Computed values

r²SCAN run on BaCaGa2 [No. 63] finished: average QTAIM atomic volume of Ba = 39.3 Å³, average QTAIM atomic volume of Ca = 38.9 Å³, average QTAIM atomic volume of Ga = 30.3 Å³
r²SCAN run on Mg2IrIn [No. 194] finished: reflectivity at 450 nm = 50 %, reflectivity at 550 nm = 54 %, reflectivity at 633 nm = 51 %, reflectivity at 650 nm = 51 %
r²SCAN+rVV10 run on KSeBr3 [No. 11] finished: first-neighbor distance r(Se–Br) = 2.60 Å, first-neighbor distance r(K–Br) = 3.28 Å
r²SCAN run on Ag4Zn [No. 139] finished: volume = 16.6 Å3/atom